formula  space group  theory  result
Ta4CoCu  P4/mcc, tetragonal  DFT-r2SCAN  G-modulus 81.8 GPa; Young modulus 218 GPa; Poisson's ratio 0.33; crystal density 15 g cm⁻³; K 219 GPa; universal elastic anisotropy index 0.04
Na2MnHf2Se6  C2/m  r²SCAN+rVV10  average Bader volume of Na 9.4 Å³; average Bader volume of Mn 12.4 Å³; average Bader volume of Hf 13.1 Å³; average Bader volume of Se 34.4 Å³
Pd3Te2  Ibam, orthorhombic  DFT-r2SCAN  mean net atomic charge of Pd from Bader analysis -0.13 e; mean net atomic charge of Te from Bader analysis 0.19 e
ZnNiGe2O6  C2/c, monoclinic  DFT-HSE06  theoretical band-gap energy 3.69 eV
Nb4Mo3Cr  P4/mmm, tetragonal  DFT-r2SCAN  4d-projected local density of states at the Fermi level per eV per niobium atom 0.47; 4d-projected local density of states at the Fermi level per eV per molybdenum atom 0.60; 3d-projected local density of states at the Fermi level per eV per chromium atom 1.09
MgPaSbO6  P-31c, trigonal  r²SCAN shifted to the HSE06 gap  optical absorption edge at 1 μm⁻¹ (direct transitions only) 4.78 eV; theoretical offset of the absorption onset above the band gap 0.17 eV; optical absorption edge at 10 μm⁻¹ (direct transitions only) 5.41 eV; absorption coefficient at 589 nm from direct transitions 0.00 per μm; η_max of an ideal 0.5 μm thick solar cell (direct transitions only) 0.0 %
Sc6AlTe2  P-62m, hexagonal  DFT-r2SCAN  volume per atom 22.9 Å3/atom
Na3Tl(NO3)4  R32, rhombohedral  r²SCAN shifted to the HSE06 gap  no(589 nm) 1.77; refractive index at 589 nm for light polarized along c 1.45
CaMgAg  C2/m, monoclinic  DFT-r2SCAN  imaginary dielectric function ε2 (interband only) at 3 eV 2.8; imaginary dielectric function ε2 (interband only) at 5 eV 2.7
Ca2Ag5Al5  Amm2, orthorhombic  DFT-r2SCAN  intraband plasma frequency 3.36 eV; vF,rms 5.75 ×10⁵ m/s; resistivity–mean free path product (ρλ) 26.6 ×10⁻¹⁶ Ω m²; minimum plasma energy ħω_p 3.20 eV; ωp,max 3.50 eV; ρλ along the most favorable axis 25.5 ×10⁻¹⁶ Ω m²
Ba2AgIn3Al4  P-4m2, tetragonal  DFT-r2SCAN  Vzz(Ba) -3.14 ×10²¹ V/m²; barium electric field gradient (EFG) asymmetry parameter 0.85; Ba NQCC (absolute value) 17.9 MHz; position of the highest-frequency peak in the barium NQR spectrum 9.97 MHz; Vzz(Ag) -4.22 ×10²¹ V/m²; silver electric field gradient (EFG) asymmetry parameter 0.00
Pt5ZnAs  P4/mmm  DFT-r2SCAN  imaginary dielectric function ε2 (interband only) at 0.5 eV 29; imaginary dielectric function ε2 (interband only) at 0.75 eV 22; imaginary dielectric function ε2 (interband only) at 1 eV 35; imaginary dielectric function ε2 (interband only) at 1.25 eV 48; imaginary dielectric function ε2 (interband only) at 1.5 eV 51; imaginary dielectric function ε2 (interband only) at 2 eV 37
FeNiPt  C2, monoclinic  DFT-r2SCAN  shortest Fe–Ni distance 2.53 Å; shortest Fe–Pt distance 2.58 Å; shortest Ni–Pt distance 2.58 Å
Mg2IrPt  P4/mmm, tetragonal  DFT-r2SCAN  intraband plasma frequency 6.34 eV; vF,rms 8.33 ×10⁵ m/s; resistivity–mean free path product (ρλ) 11.4 ×10⁻¹⁶ Ω m²; minimum plasma energy ħω_p 5.90 eV; ωp,max 6.55 eV; ρλ along the most favorable axis 10.5 ×10⁻¹⁶ Ω m²
Co2Fe3P6TeO24  P1, triclinic  DFT-HSE06  theoretical band-gap energy 1.31 eV
C40H26Br2  C2, monoclinic  r²SCAN+rVV10  elastic constant C46 1.4 GPa
Ti2RhSi2  C2/m, monoclinic  DFT-r2SCAN  per-atom electron population of the occupied Ti(3d) states 2.9; band center ε_3d − EF of occupied Ti states -1.84 eV; per-atom electron population of the occupied Rh(4d) states 8.4; band center ε_4d − EF of occupied Rh states -3.61 eV; per-atom electron population of the occupied Si(3p) states 3.0; band center ε_3p − EF of occupied Si states -3.82 eV
SrLaSeS  R3m, rhombohedral  r²SCAN+rVV10  elastic constant C11 112 GPa; elastic constant C12 32.5 GPa; elastic constant C13 48.6 GPa; elastic constant C33 96.7 GPa; elastic constant C44 54.5 GPa; elastic constant C14 22.1 GPa
Fe2TiO5 (ferric titanate)  C2/c, monoclinic  r²SCAN+U  conduction-band effective mass 34° off the bc-plane normal 2.3 m_e; effective electron mass at 34° to the c direction 4.0 m_e; effective electron mass in the b direction 12 m_e
Y3Ni3Al8  C2/m, monoclinic  DFT-r2SCAN  per-atom electron population of the occupied Y(4d) states 2.3; band center ε_4d − EF of occupied Y states -2.48 eV; per-atom electron population of the occupied Ni(3d) states 8.9; band center ε_3d − EF of occupied Ni states -2.06 eV; per-atom electron population of the occupied Al(3p) states 2.2; band center ε_3p − EF of occupied Al states -3.21 eV
K3PbIn3I8  R-3m, rhombohedral  r²SCAN+rVV10  mean net atomic charge of K from Bader analysis 0.82 e; mean net atomic charge of Pb from Bader analysis 1.02 e; mean net atomic charge of In from Bader analysis 0.65 e; mean net atomic charge of I from Bader analysis -0.68 e
PdIn2Sn2  I41/amd, tetragonal  DFT-r2SCAN  imaginary dielectric function ε2 (interband only) at 0.5 eV 141; imaginary dielectric function ε2 (interband only) at 0.75 eV 68; imaginary dielectric function ε2 (interband only) at 1 eV 47; imaginary dielectric function ε2 (interband only) at 1.25 eV 48; imaginary dielectric function ε2 (interband only) at 1.5 eV 45; imaginary dielectric function ε2 (interband only) at 2 eV 29
BaIrSb  P213, cubic  r²SCAN+rVV10  wavelength at the reflectance minimum 690 nm; reflectance at the dip 42 %
Co(NH3)6(SeCN)Cl2  C2/m, monoclinic  r²SCAN+rVV10  effective mass of holes in the b direction 1.8 m_e; hole effective mass along the a axis 6.1 m_e
K3Hg2ZnF9  P-3m1, trigonal  DFT-r2SCAN  energy above the convex hull 38 meV atom⁻¹; cohesive energy of the solid 3.22 eV per atom; crystal density 5.07 g cm⁻³; spin-orbit-corrected formation energy per atom -2.351 eV per atom
CaMnSnO4  Imma, orthorhombic  r²SCAN+U  average Bader volume of Ca 13.7 Å³; average Bader volume of Mn 10.6 Å³; average Bader volume of Sn 10.2 Å³; average Bader volume of O 15.3 Å³
Sr4AsI5  C2/m, monoclinic  r²SCAN+rVV10  formation energy per atom -1.86 eV per atom
K2MoI4O14  C2/c, monoclinic  DFT-r2SCAN  ΔE(VB1–VB2) 0.00 eV
Mn3GaN (manganese gallium nitride)  Pm-3m, cubic  DFT-r2SCAN  Vzz(Mn) -7.42 ×10²¹ V/m²; manganese electric field gradient (EFG) asymmetry parameter 0.07; Mn NQCC (absolute value) 59.2 MHz; position of the highest-frequency peak in the manganese NQR spectrum 17.8 MHz; Vzz(Ga) 1.15 ×10²¹ V/m²; gallium electric field gradient (EFG) asymmetry parameter 0.00
BaYNiTe3  C2/m, monoclinic  DFT-HSE06  highest Ni on-site moment magnitude within atom-centered spheres 0.95 μ_B
Cs2ZnZrS4  Fddd, orthorhombic  DFT-r2SCAN  non-SOC r2SCAN band gap 3.43 eV
Ni4BiSb12  Im-3  DFT-r2SCAN  intraband plasma frequency 4.01 eV; vF,rms 5.01 ×10⁵ m/s; resistivity–mean free path product (ρλ) 16.5 ×10⁻¹⁶ Ω m²